| Compound | Space group | Functional | V/N [A^3/atom] |
|---|---|---|---|
| RbKLaSbO5 | P4/nmm, no. 129 | DFT (r2SCAN) | 18 |
| Ag2VO4 | Cmcm, no. 63 | DFT (r2SCAN) | 14 |
| Sc(CN2)F | Pmmm | DFT (r2SCAN) | 14 |
| Fe3CoSi4 | R3 | DFT-PBE | 11 |
| K2InBrF4 | P4/mmm | DFT (r2SCAN) | 18 |
| RuMoCl6 | R32, no. 155 | r2SCAN+U+rVV10 | 23 |
| YAuAl | P-62m, no. 189 | DFT (r2SCAN) | 21 |
| RbNaFe2O4 | C2, no. 5 | DFT-PBE | 15 |